Formula, System, Theory, Remark, Result
periclase (MgO), "B-vacancy pair (BMg–VO), charge +2, spin 1/2, about Cs symmetry, nucleus: O with 6 Mg at 2.08 to 2.13 Å, 2.08 Å from the atom with the most spin, mean of 2 alike", hybrid DFT (HSE06), -, isotropic ¹⁷O hyperfine coupling a -19.3 MHz; axial ¹⁷O hyperfine coupling b (A∥ = a + 2b) -3.36 MHz; quadrupole coupling eQVzz/h of ¹⁷O -0.46 MHz; field-gradient asymmetry η 0.85; net spin on the atom (in its Voronoi cell) 0.023 electrons; net s spin on the atom (in its PAW sphere) 0.002 electrons
Ni growth on Ni(111) by thermal ALD from the amidinate Ni(Me-amd)2 and then N2H4, "doses: 10 Pa for 2 s then 100 Pa for 10 s, with 5 s purges, Me-amd: N,N'-dimethylacetamidinate", a mean-field microkinetic model on r2SCAN+rVV10//rev-vdW-DF2 (worse than guessing on published processes), "this model missed its lab check; the model has no sink for the precursor's carbon, so any that stays limits growth; no sign that the precursor is stable; saturation is unsure, as dense layers rebuild the surface", highest temperature of the ALD window (scanned from 50 to 400 °C) 400 °C
gas-phase conversion of MoF6 to MoBrF5 via protonolysis by HBr with release of HF, -, transition-state theory with Eckart tunneling on r2SCAN-D4//ωB97X-D3(BJ), "the same calculation in ωB97M-V missed its lab check on rates; part of the path wasn't followed, so the barrier may be higher", "log10 of the rate constant in cm³ molecule⁻¹ s⁻¹ (100 °C, high-pressure limit) -24.1; log10 of the rate constant in cm³ molecule⁻¹ s⁻¹ (200 °C, high-pressure limit) -21.7; log10 of the rate constant in cm³ molecule⁻¹ s⁻¹ (300 °C, high-pressure limit) -20.1; log10 of the rate constant in cm³ molecule⁻¹ s⁻¹ (400 °C, high-pressure limit) -18.9"
polar orthorhombic (Pca21) Hf0.5Zr0.5O2 with Y on 6.25% of the cation sites and W on 3.12% of the cation sites, "stress-free, one quasi-random Zr15Hf14Y2WO64 cell, uniform polarization reversal through the tetragonal structure", DFT-PBEsol, not checked against measurements, "switching barrier 45.7 meV per formula unit; energy of the reversed state relative to the start, with the dopants left in place -5.2 meV per formula unit; spontaneous polarization (half the charge switched along c) 53.2 μC/cm²"